Simulation summary

CoNiSi4 (space group R-3m) (+1.5% uniaxial strain along [0001]) was studied in DFT (PBEsol) (remark: doubtful), where its average lateral strain equals -0.349 %.
HfNbCN (space group P3m1) was studied in DFT (PBE), where its average DOS within approximately ±0.2 eV of the Fermi level equals 0.663 states/eV per atom and its Fermi-surface average of v<sub>F</sub> equals 2.942 10⁵ m/s.
Within PET-MAD-S 1.6 (machine-learned potential), SiSn (space group P-3m1) is found to have a mean atomic volume of 27.0 Å^3/atom.
CaTiO<sub>3</sub> (space group P4mm) was studied in GW (G0W0@PBE), where its calculated minimum direct band gap equals 4.626 eV. When CaTiO3 (orthorhombic perovskite, Pnma) is measured, the smallest direct gap is 3.5 eV (Gamma-Gamma, approximate).